a shorted capacitor of wurtzite Zn0.67Mg0.33O (0001) between V-ended VN(111) electrodes, 8 cation planes thick, ordered alloy with zigzag chains of the rarer cation, rock-salt VN strained to fit the film, single domain
functional: r2SCAN+rVV10
remark: not checked against measurements; an electrode reconstructed; an interface reacted; carriers spilled into the film in r2SCAN+rVV10, so barriers and fields reflect a pinned band edge, not the interface
bulk-normalized out-of-plane polarization at the film's midplane: 105 %

tetragonal P4mm PbZr0.5Ti0.5O3(001) ferroelectric capacitor with Cr(001) electrodes under short-circuit boundary conditions, 17 cation planes thick, ending in PbO, ordered alloy, bcc Cr strained to fit the film, abrupt single-domain model
functional: r2SCAN+rVV10
remark: not checked against measurements; a band edge is near the Fermi level in r2SCAN+rVV10, so carriers may spill into the film
bulk-normalized out-of-plane polarization at the film's midplane: 102 %

Mo/o-ZrO2/Mo stack in short circuit ((001)-oriented Pca2_1 film, (110)-oriented metal), 8 cation planes thick, bcc Mo strained to fit the film, abrupt single-domain model, polarization counted from cubic fluorite, with 1/2 O added and 1/2 H added for each outermost cation at its top interface, polarized away from the top interface
functional: r2SCAN+rVV10
remark: not checked against measurements
bulk-normalized out-of-plane polarization at the film's midplane: 102 %

a shorted capacitor of tetragonal (P4mm) PbZr0.5Ti0.5O3 (001) between Rh-ended RhAl(001) electrodes, 17 cation planes thick, ending in PbO, ordered alloy, CsCl-type RhAl strained to fit the film, abrupt single-domain model
functional: r2SCAN+rVV10
remark: not checked against measurements; the electrode is strained by up to 5.2%
bulk-normalized out-of-plane polarization at the film's midplane: 98 %